* unsupported (1̄11) nanosheet comprising 6 cationic layers of m-Hf₀.₅Zr₀.₅O₂ (P21/c), Hf/Zr in alternate layers, double-sided adsorption, 2 H₂O per side, cell area 44 Å²: one-shot HSE06 on r2SCAN+rVV10 orbitals and geometries (remark: this method missed its lab check; sensitive to the arrangement of H; the k-mesh can miss a band edge) E_vac − E_VBM(bulk) on the side with the higher vacuum level 7.33 eV, bulk-based ionization potential (IP) of the surface with lower E_vac 7.29 eV
* t-ZrO₂ (001) slab in vacuum (P42/nmc, 4 cation layers), 2 adsorbed H₂O per face per 26 Å² surface unit cell, indices based on a 3.6 × 3.6 × 5.2 Å unit cell: one-shot HSE06 on r2SCAN+rVV10 orbitals and geometries (remark: this method missed its lab check; it may have no barrier to the lower form; sensitive to the arrangement of H; only metastable; the k-mesh can miss a band edge) mean bulk-based ionization potential (IP) of the top and bottom surfaces 6.09 eV